Simulation summary

formula & space group & system & functional & remark & result \\
\hline
hexagonal MoW2Se6 & P-6m2, #187 & Ni_W, in the growth environment that most promotes this defect & r²SCAN+rVV10 with HSE06 band edges & - & E_form at the VBM (q = +2) 1.96 eV; E_form at the VBM (q = +1) 2.12 eV; E_form at the VBM (q = 0) 2.39 eV; E_form at the VBM (q = -1) 3.19 eV; E_form at the VBM (q = -2) 4.36 eV \\
orthorhombic Nb2CaO4 & Pbcm, #57 & (102) face, terminated by 2 Nb, with Ca beneath, from the bulk band edges & r2SCAN meta-GGA & - & electron affinity χ 2.4 eV \\
monoclinic Pd7Ni3 & C2/m, #12 & (010) face, Pd7Ni3-terminated, with Pd7Ni3 beneath & r2SCAN meta-GGA & - & work function 4.8 eV \\
Sb0.5Bi0.5Te & P-3m1, #164 & substitutionally disordered alloy & r²SCAN+rVV10 & - & formation energy from the elements -0.2 eV per atom \\
orthorhombic ZnSiAsP & I212121, #24 & C_As & DD-RSH-CAM & - & acceptor ionization energy (-/0) 0.04 eV; (-/0) defect level below the bottom of the conduction band 1.81 eV \\
calcite-type InBO3 & R-3c & (10-17) surface, ending in half a plane of InO2 over BO, from the bulk band edges & HSE06 hybrid DFT & - & valence band maximum below the vacuum level 8.4 eV \\
trigonal molybdenum trichloride (MoCl3) & P-31c, #163 & - & HSE06 hybrid DFT & - & calculated monolayer energy gap 3.73 eV \\
monoclinic HfO2 & P21/c & Lu on Hf's site next to Mg on Hf's site & r2SCAN meta-GGA & the host may rearrange around Lu_Hf–Mg_Hf(-1) & metastable (2-/-) defect level above the top of the valence band 0.88 eV \\
hexagonal lanthanum oxide & - & H_i–Y_La center & r2SCAN meta-GGA & - & (-/+) defect level above the top of the valence band 2.62 eV \\
tetragonal AlInCu2Se4 & I-42m, #121 & Sn_In, in the growth environment that most promotes this defect & r²SCAN with HSE06 band edges & - & defect formation enthalpy with the Fermi energy at midgap 0.44 eV \\
orthorhombic aluminum tetraoxycarbide (Al4CO4) & Cmc21, #36 & C_O, Wyckoff position 4a (0, 0.2, 0.84) & r²SCAN with HSE06 band edges & - & zero-phonon line (ZPL) for electron capture at q = 0 2.83 eV; reorganisation energy λ for electron capture by a centre of charge 0 3.05 eV; avg. phonon energy (e⁻ capture at q = 0) 46 meV; lower bound to the Huang-Rhys S factor for electron capture at a centre in charge state 0 66.4; configuration-coordinate crossing-point barrier for electron capture by the 0 charge state 0.00 eV \\
δ-NiIn & Pm-3m & (100) surface, ending in half a plane of Ni over In & r2SCAN meta-GGA & - & isotropic part of the surface stress tensor (positive for tension) -0.3 N/m \\
tetragonal Cr2EuAs2 & I4/mmm, #139 & (101) face, As-terminated, with Cr beneath & r2SCAN meta-GGA & - & work function 4.5 eV \\
wurtzite AlN & P63mc & Er on Al's site & r²SCAN with HSE06 band edges & 4f levels left out & (0/+) defect level above the top of the valence band 0.44 eV; donor ionization energy (0/+) 5.16 eV \\
Ag4CuF5 & I4/m & (110) surface, ending in half a plane of F over CuF and, on the other side, ending in half a plane of F over Ag & r2SCAN meta-GGA & - & surface energy γ̄ (mean of top and bottom surfaces) 0.57 J/m²; mean direction-averaged surface stress (tensile positive) 0.0 N/m \\
triclinic AlBi2Se2BrCl4 & P-1, #2 & (101) face, terminated by a half-occupied layer of Br, with Cl beneath & r²SCAN+rVV10 & - & surface energy γ̄ (mean of top and bottom surfaces) 0.18 J/m²; mean direction-averaged surface stress (tensile positive) 0.1 N/m \\
orthorhombic YNa2KSi6O15 & Imma, #74 & H_i & r²SCAN with HSE06 band edges & - & (-/+) defect level above the top of the valence band 4.54 eV; (-/+) defect level below the bottom of the conduction band 2.17 eV \\
germanium dioxide (GeO2) & - & interstitial Cl diffusion, α-quartz, q=-1 & HSE06 hybrid DFT & this method missed its lab check & E_mig for diffusion along [0 0 1] 0.15 eV \\
monoclinic NaCl·2H2O & P21/c, #14 & - & HSE06 hybrid DFT & - & calculated monolayer energy gap 5.70 eV \\
Ba3V2O8 & R-3m & (0001) surface, ending in Ba over 3 O & r2SCAN meta-GGA & - & surface relaxation Δz of the outer Ba atoms (relative to the slab center, outward positive) -0.15 Å \\
zircon-type hafnium silicate & - & V_Si–P_Si center & HSE06 hybrid DFT & P_Si–v_Si can rearrange into a lower defect & total magnetization for charge state q = 0 1 Bohr magnetons \\
rhombohedral thallium bismuth telluride (TlBiTe2) & R-3m, #166 & Tm_Bi, in the growth environment that most promotes this defect & r²SCAN+rVV10 with HSE06 band edges & - & defect formation enthalpy with the Fermi energy at midgap 0.01 eV \\
hexagonal YHCl2 & P63/mmc, #194 & - & r²SCAN+rVV10 & - & exfoliation energy per unit area 12.8 meV/Å²; E_exfoliation 39 meV atom⁻¹; monolayer IP 7.70 eV; E_vac − E_CBM (monolayer) 2.74 eV \\
hexagonal FeCa6N5 & P63/mcm, #193 & (10-12) face, Ca-terminated, with N, Ca, N, Ca and N beneath, from the bulk band edges & r2SCAN meta-GGA & - & electron affinity χ 1.5 eV \\
kyawthuite (bismuth antimonate) & - & N_O, Wyckoff site 8f, x = 0.19, y = 0.46, z = 0.68 & r²SCAN with HSE06 band edges & - & zero-phonon line (ZPL) for electron capture at q = 0 2.22 eV; reorganisation energy λ for electron capture by a centre of charge 0 1.11 eV; avg. phonon energy (e⁻ capture at q = 0) 46 meV; lower bound to the Huang-Rhys S factor for electron capture at a centre in charge state 0 24.2; configuration-coordinate crossing-point barrier for electron capture by the 0 charge state 0.28 eV; Eem (radiative e⁻ capture, initial charge 0) 1.11 eV \\
hexagonal Ca10V3O24P3F2 & P-6, #174 & (0001) face, terminated by a half-occupied layer of Ca, with 3 O beneath, from the bulk band edges & r2SCAN meta-GGA & - & valence band maximum below the vacuum level 6.3 eV \\
HfCrP & Pnma & - & r2SCAN meta-GGA & - & calculated energy gap 0.0 eV \\
rhombohedral Ni4Co & R-3m, #166 & (10-11) face, terminated by a half-occupied layer of Co, with Ni beneath & r2SCAN meta-GGA & - & sphere-integrated magnetic moment of the topmost cobalt atoms 2.09 Bohr magnetons; sphere-integrated magnetic moment of the topmost nickel atoms 0.91 Bohr magnetons \\
ZnSn2O5 & Cmcm & Sn vacancy & r²SCAN with HSE06 band edges & further charges may be stable & (+/2+) defect level above the top of the valence band 0.37 eV; (+/2+) defect level below the bottom of the conduction band 2.37 eV; (0/+) defect level above the top of the valence band 0.65 eV; donor ionization energy (0/+) 2.09 eV; acceptor ionization energy (-/0) 1.92 eV; (-/0) defect level below the bottom of the conduction band 0.82 eV \\
monoclinic NiCu2SiO5 & C2/m, #12 & (001) face, Cu-terminated, with 2 O beneath, from the bulk band edges & r²SCAN+U & - & valence band maximum below the vacuum level 5.8 eV \\
ZnO2 & Pa-3 & (100) surface, ending in O over Zn, from the bulk band edges & HSE06 hybrid DFT & - & electron affinity χ 2.0 eV \\
monoclinic alumina (Al2O3) & C2/m, #12 & diffusion of Al-site Sc via Al vacancies, θ-phase, q=-3 & HSE06 hybrid DFT & - & migration barrier height along [0 1 0] 2.53 eV; highest saddle-point energy for solute jumps 1.83 eV \\